r2SCAN on r2SCAN+rVV10 geometries run on antipolar Pbca HfO₂ (011) slab in vacuum (12 cation layers), orientation given in the axes of a 10.0 × 5.2 × 5.0 Å cell, both faces clean (remark: not checked against measurements) finished: surface energy (mean of both faces) = 1.92 J/m², energy relative to the bulk monoclinic (P21/c) phase = 405.3 meV per cation, energy of the crystal that it was cut from relative to the bulk monoclinic (P21/c) phase = 44.1 meV per cation, magnitude of the difference between its faces' vacuum levels = 0.00 eV
r2SCAN on r2SCAN+rVV10 geometries run on a free-standing (100) film of 6 cation layers cut from polar orthorhombic (Pca21) ZrO2, polar axis c, with 1 × (O replaced by NH) on each face per 26 Å² cell (remark: not checked against measurements) finished: surface energy (mean of both faces, relative to the crystal and free NH3 and H2O at 0 K) = 2.21 J/m², energy relative to the bulk monoclinic (P21/c) phase and free NH3 and H2O at 0 K = 641.8 meV per cation, energy of the crystal that it was cut from relative to the bulk monoclinic (P21/c) phase = 50.0 meV per cation, energy change from the bare film (per O replaced by NH, taking up NH3 and giving off H2O, negative if favorable) = 1.133 eV